At the DD-PBE0 level, interstitial H in amorphous In-La oxide (In:La = 5:1) (mean over sites) (remark: a learned potential made the glass; not checked against measurements; leaves out levels buried in the valence band, so may be too shallow; some of its traps are shallow in r2SCAN, and may ionise in a larger cell) shows a filled Kohn-Sham defect level relative to the conduction band minimum (charge -1, as a hydroxyl beside two trapped electrons) of -1.61 eV. According to DFT-HSE06, an O vacancy in amorphous In-Sn-Zn oxide (In:Sn:Zn = 1:1:1) (mean over sites) (remark: a learned potential made the glass; probably too shallow; leaves out levels buried in the valence band, so may be too shallow; some of its traps are shallow in r2SCAN, and may ionise in a larger cell) has a filled Kohn-Sham defect level relative to the conduction band minimum (charge 0) of -0.85 eV. According to HISS, a substitutional H on an O site in amorphous indium tin oxide (In/Sn = 9/1) (site-averaged) (remark: a learned potential made the glass; not checked against measurements; leaves out levels buried in the valence band, so may be too shallow; some of its traps are shallow in r2SCAN, and may ionise in a larger cell) has a filled Kohn-Sham defect level relative to the conduction band minimum (charge -1) of -0.96 eV. According to DFT-HSE06, an O vacancy holding one H in amorphous In-Ga-Sn oxide (In:Ga:Sn = 4:1:1) (mean over sites) (remark: a learned potential made the glass; not checked against measurements; leaves out levels buried in the valence band, so may be too shallow; some of its traps are shallow in r2SCAN, and may ionise in a larger cell) has a filled Kohn-Sham defect level relative to the conduction band minimum (charge -1) of -0.67 eV. According to HISS, O vacancy in amorphous In–Sn–O with a cation ratio In:Sn of 5:1 (site-averaged) (remark: a learned potential made the glass; leaves out levels buried in the valence band, so may be too shallow; some of its traps are shallow in r2SCAN, and may ionise in a larger cell) has a filled Kohn-Sham defect level relative to the conduction band minimum (charge 0) of -1.10 eV. According to DFT-HSE06, an O vacancy in amorphous In-Nb oxide (In:Nb = 5:1) (mean over sites) (remark: a learned potential made the glass; probably too shallow; leaves out levels buried in the valence band, so may be too shallow; some of its traps are shallow in r2SCAN, and may ionise in a larger cell) has a filled Kohn-Sham defect level relative to the conduction band minimum (charge 0) of -1.25 eV. According to DFT-HSE06, an O vacancy holding one H in amorphous In-Ti oxide (In:Ti = 5:1) (mean over sites) (remark: a learned potential made the glass; not checked against measurements; leaves out levels buried in the valence band, so may be too shallow; some of its traps are shallow in r2SCAN, and may ionise in a larger cell) has a filled Kohn-Sham defect level relative to the conduction band minimum (charge -1) of -1.02 eV.